Zr₂Al in I4/mcm, (111) single crystal, transport along [10-1], fully diffuse surface scattering (p = 0) | r2SCAN + a Boltzmann size-effect model (remark: not checked against measurements; its bulk resistivity comes from a calculation that missed its lab check) | resistivity at 295 K for a film thickness of 5 nm: 60.3 μΩ cm | resistivity at 295 K for a film thickness of 10 nm: 51.8 μΩ cm | resistivity at 295 K for a film thickness of 20 nm: 47.9 μΩ cm